Calculations on ZrSn3O8 in Pmmm (temperature: 300) with HSE yield a lattice thermal conductivity along c at 300 K by the Boltzmann equation in HSE06 of 44.51 W/(m K).

With r2SCAN+rVV10, we obtain for Be2YbP2 in P-3m1 a volume of 15.3 Å³/atom.

Calculations on Ga2Te(113) in P4_2/ncm with r²SCAN yield an ionization energy of 4.14 eV.

With r²SCAN, we obtain for CuLi2Si in F-43m a bulk modulus of 74 GPa.

With r2SCAN+rVV10, we obtain for Ge4Se3S in R3m a bulk modulus of 40 GPa.

With r²SCAN, we obtain for SrB2O4 (strontium metaborate) in P2_1/c a bulk modulus of 117 GPa.

With r²SCAN, we obtain for Pt3NiHf4 in Pmm2 a bulk modulus of 183 GPa.

With r2SCAN+U, we obtain for WCu4O5(101) in I-4 a surface energy of 0.51 J/m2.

With r²SCAN, we obtain for TcZr8(10-10) in R32 a surface energy of 1.37 J/m2.

Calculations on HgZn2SbI3 in Pmm2 with DD-r2SCANH with spin-orbit coupling yield an excess of the least direct gap over the band gap by DD-r2SCANH of 0.02 eV.

With r²SCAN, we obtain for Zn2CdRb2GeTe6 in C2/c (temperature: 300) a lattice thermal conductivity in its best direction at 300 K by the Boltzmann equation in r2SCAN of 0.35 W/(m K), a mean lattice thermal conductivity with one isotope of each element at 300 K by the Boltzmann equation in r2SCAN of 0.30 W/(m K), a share of the heat-carrying phonons' scattering that is by four-phonon collisions at 300 K by the Boltzmann equation in r2SCAN of 23.1 %, a free path beyond which half of the heat is carried at 300 K by the Boltzmann equation in r2SCAN of 8.1 nm, a lattice thermal conductivity along a at 300 K by the Boltzmann equation in r2SCAN of 0.35 W/(m K) and a lattice thermal conductivity along b at 300 K by the Boltzmann equation in r2SCAN of 0.34 W/(m K).

With harmonic phonons in HSE06 (as a correction to r2SCAN's, with PBEsol's Born charges), we obtain for Gd2SrO4 in Pnma a mean phonon frequency by HSE06 of 261 cm⁻¹, a zero-point energy by HSE06 of 48.6 meV per atom, a lowest phonon among the waves that double the cell (negative if imaginary) by HSE06 of 36 cm⁻¹, a top of the phonon spectrum by HSE06 of 611 cm⁻¹, a root-mean-square displacement of Sr along one axis at 0 K by HSE06 of 0.0415 Å and a mean force constant of Sr by HSE06 of 103 N/m.